Simulation summary

[r2SCAN-D4//PBE0-D3(BJ)] the gas-phase reaction CH2CHNCCH2 → CH2CNH + C2H2 (remark: the same calculation in ωB97M-V missed its lab check on main-group barriers): activation enthalpy at 298 K (one step) = 334.4 kJ/mol
[RPBE] Zn substituting for Ni at the Σ3 (111)[1-10] symmetric tilt grain boundary in NiAl with the CsCl structure, one segregated atom for every 0.57 nm² of boundary (remark: not checked against measurements; the fracture surfaces are metastable): Rice-Wang change in the work of separation per solute atom (negative if embrittling) (solute at its most stable site on either fracture surface) = -0.90 eV
[rev-vdW-DF2] O-covered Mo(110) (2×1, 0.5 ML, threefold hollows), band of the up-and-down vibration of H bonded to three Mo (mixed with the in-plane vibration of H bonded to three Mo; 2 modes per cell) at the reacting site after the step H2 → H* + H* (H2 dissociates at a bond to H), in-plane cell area of 1.1 nm² (remark: such values missed their lab check in r2SCAN+rVV10; the product may have lower forms): harmonic wavenumber (intensity-weighted mean) = 1309 cm-1
[r2SCAN+rVV10] a 6-atom Au cluster on monolayer 1T-SnS2, lowest form found, unreacted with the surface (remark: this method missed its lab check; rests on an intact structure that is metastable against reacting with the surface): binding energy per atom against isolated adatoms (positive if bound) = 1.01 eV, energy to detach one atom as an isolated adatom = 1.07 eV
[binary-encounter-Bethe (BEB) theory on Hartree-Fock orbitals with an ωB97M-V threshold] gaseous PH2(hmds), name: (bis(trimethylsilyl)amino)phosphine (remark: this method missed its lab check): peak total electron-impact ionization cross section = 29.3 Å²
[r2SCAN-D4/SMD//B3LYP-D4] the aqueous cleavage of the Si-N bond of Si(OSiH3)(NH2)2-NHSiH3 (a cluster model of silicon oxynitride) by H3PO4 with H3O⁺, 3 further explicit waters, etchant at 1 mol/L, its parts already together, associative path (remark: this method missed its lab check; probably overstates the barrier, as another protonated group would leave first; ωB97M-V's Si-N barriers are far below those from measured etch rates): Gibbs energy barrier at 25 °C (largest rise from the reactants or any minimum reached first) = 37.7 kJ/mol, log10 of the Eyring rate per bond in s⁻¹ (25 °C, 1 mol/L of preassociated etchant) = 6.2
[r2SCAN with semicore states] amorphous oxide of In and Zn in the atomic ratio 1:1, O atom (bonded to 3 In and 1 Zn at 2.02 to 2.24 Å), undefected host, quenched structure no. 6 (remark: such values missed their lab check; a learned potential made the glass): quadrupole coupling C_Q of ¹⁷O = 2.32 MHz
[LDA] zinc blende ZnO with Ce on 4.17% of the cation sites and compensating vacancies on 4.17% of the cation sites, stress-free, one quasi-random Zn44Ce2O48 cell (remark: not checked against measurements): lattice constant a = 4.493 Å
[optB86b-vdW on r2SCAN geometries] AlRu [Pm-3m], vacancy-mediated calcium diffusion, substituting for Ru, as a complex with a vacant Ru site (remark: the same calculation in r2SCAN missed its lab check; an upper bound): activation energy of diffusion at a fixed vacancy concentration = 1.83 eV
[HSE06-D3(BJ)//r2SCAN+rVV10 with a ωB97M-V cluster correction] SiO2(101) (α-cristobalite, 4.9 single silanols/nm²), reaction O-SiHCl2* + H2O2 → O-SiHCl(OOH)* + HCl (co-reactant's ligand exchange; following O-H* + SiHCl3 → O-SiHCl2* + HCl; the grafted Si is bonded to one O of the surface), in-plane supercell area of 1.63 nm² (remark: r2SCAN+rVV10 missed its lab check on barriers; a higher saddle may lie on the way): activation barrier (from the adsorbed state) = 0.68 eV, transition-state energy (relative to the separated reactants) = 0.08 eV, reverse barrier (from the adsorbed products) = 0.52 eV
[RPBE on rescaled r2SCAN geometries] Pd2Si [P-62m], cleavage on the (10-10) plane, Fe2P-type structure, cut between atomic planes 1.49 Å apart, with Pd and Si outermost on one side and Pd on the other (remark: not checked against measurements): rigid work of separation (both faces together, unrelaxed) = 2.95 J/m², peak traction (in rigid separation, estimated at r2SCAN's peak opening) = 21.1 GPa
[BEEF-vdW on rev-vdW-DF2 geometries] clean Ag(111) single-crystal surface, ordered monolayer of the amine C10H6F17N (R-NH2 → RNH2*, R = 1H,1H,2H,2H-perfluorodecyl), areal density 2.78 nm⁻², 1-molecule supercell (remark: not checked against measurements): reaction energy per molecule (from the uncoated surface and the gas, negative if favourable) = -1.07 eV, work function of the uncoated surface = 4.65 eV